Relaxed structures from a DFT study of the aqueous cleavage of the Ge-Ge bond of Ge(OH)2F-GeH3 (a cluster model of germanium) by HF; 3 further explicit waters

They can include metastable forms and fragments. Learned potentials proposed many of the starting structures.

The reactants' complex (2 F, 2 Ge, 12 H and 5 O atoms, singlet), relaxed in B3LYP-D4 in a continuum of water:
21
pbc="F F F"
O -0.809 -1.166 -0.744
Ge 0.308 -0.212 -1.762
O 1.871 -0.237 -0.859
F 0.662 -1.319 -3.132
Ge -0.594 1.924 -2.518
F 0.338 -2.912 0.998
O -2.079 0.43 1.123
O 1.688 -1.091 1.707
O -0.038 0.545 2.932
H -0.383 -1.873 -0.203
H 2.502 0.434 -1.168
H -0.753 2.781 -1.258
H 0.432 2.506 -3.494
H -1.936 1.617 -3.191
H 0.953 -2.121 1.364
H -1.695 -0.172 0.442
H -2.865 -0.03 1.455
H 1.867 -0.672 0.828
H 1.086 -0.451 2.187
H -0.812 0.552 2.31
H 0.257 1.467 2.984

The products' complex (2 F, 2 Ge, 12 H and 5 O atoms, singlet), relaxed in B3LYP-D4 in a continuum of water:
21
pbc="F F F"
O -0.685 -0.744 -1.378
Ge -1.81 -0.782 0.059
O -1.341 0.203 1.502
F -2.655 0.686 -0.635
Ge 2.729 -0.727 0.345
F -0.906 -2.265 0.726
O 0.028 2.381 0.68
O 0.448 1.518 -1.613
O -3.353 -1.691 -0.002
H 3.138 0.484 -0.514
H -0.803 -0.329 2.111
H 1.691 -0.292 1.39
H 3.975 -1.288 1.056
H 2.128 -1.815 -0.562
H -0.56 3.153 0.679
H -0.501 1.635 1.075
H -3.217 -2.592 0.331
H 0.017 0.573 -1.576
H 0.289 1.942 -0.643
H -0.021 -1.449 -1.3
H 1.408 1.398 -1.731

An intermediate (2 F, 2 Ge, 12 H and 5 O atoms, singlet), relaxed in B3LYP-D4 in a continuum of water:
21
pbc="F F F"
O 0.491 -0.862 0.723
Ge -1.598 -0.593 0.418
O -1.202 1.148 0.117
F -3.423 -0.237 0.418
Ge -1.565 -2.43 -1.189
F -1.652 -0.885 2.188
O 1.932 -0.117 -1.424
O 1.246 2.26 -0.206
O 1.596 1.05 2.26
H 1.799 0.829 -1.183
H -2.017 1.652 -0.043
H -0.501 -2.083 -2.24
H -2.961 -2.548 -1.813
H -1.183 -3.698 -0.414
H 1.016 -0.694 -0.11
H 1.444 -0.24 -2.253
H 1.645 1.65 1.482
H 0.3 1.971 -0.14
H 1.23 3.186 -0.49
H 0.885 -0.232 1.39
H 2.517 0.874 2.507

The products' complex (2 F, 2 Ge, 12 H and 5 O atoms, singlet), relaxed in B3LYP-D4 in a continuum of water:
21
pbc="F F F"
O -1.628 -1.108 -0.79
Ge -1.319 0.524 -1.339
O -0.646 1.669 -0.215
F -2.76 1.24 -2.03
Ge 3.003 1.266 -0.951
F -0.308 0.356 -2.755
O -2.505 -1.026 1.753
O 0.968 -1.886 0.335
O 0.04 0.243 1.907
H -2.012 -1.118 0.133
H 2.649 1.25 0.545
H 2.565 -0.06 -1.599
H 2.285 2.436 -1.644
H 4.525 1.427 -1.116
H -0.338 1.196 0.625
H -3.316 -0.508 1.883
H -2.675 -1.878 2.186
H 0.14 -1.817 -0.179
H 1.656 -1.573 -0.273
H -0.842 -0.146 2.078
H 0.516 -0.487 1.446

An intermediate (2 F, 2 Ge, 12 H and 5 O atoms, singlet), relaxed in B3LYP-D4 in a continuum of water:
21
pbc="F F F"
O -3.114 0.638 -0.389
Ge -1.719 1.362 -1.143
O -0.28 1.512 -0.16
F -2.252 2.931 -1.702
Ge 2.533 0.958 -1.507
F -1.342 0.549 -2.65
O -2.393 -1.427 1.268
O 1.908 -1.663 1.084
O -0.104 -0.256 1.752
H -2.884 -0.128 0.2
H 0.636 1.394 -0.679
H 3.239 -0.337 -0.88
H 2.737 0.523 -3.021
H 3.813 1.894 -1.406
H -0.148 0.48 1.055
H -2.353 -2.295 0.83
H -2.975 -1.55 2.036
H 2.384 -1.171 0.38
H 2.556 -1.772 1.8
H -0.952 -0.792 1.624
H 0.711 -0.848 1.507

An intermediate (2 F, 2 Ge, 12 H and 5 O atoms, singlet), relaxed in B3LYP-D4 in a continuum of water:
21
pbc="F F F"
O 1.001 0.736 1.143
Ge -0.59 -0.16 1.075
O -0.622 -1.425 -0.267
F -1.156 1.118 -0.296
Ge -2.548 0.382 2.414
F 0.153 -1.451 2.227
O 0.146 1.409 -2.57
O 1.109 -0.911 -2.079
O 2.963 -0.343 -0.403
H 0.904 1.589 0.69
H 0.389 -1.195 -1.398
H -2.444 1.861 2.819
H -2.602 -0.513 3.662
H -3.796 0.165 1.542
H -0.433 -2.296 0.12
H -0.47 1.457 -3.317
H -0.417 1.396 -1.754
H 0.78 0.01 -2.398
H 1.932 -0.73 -1.489
H 3.373 -1.118 0.011
H 2.328 0.019 0.27
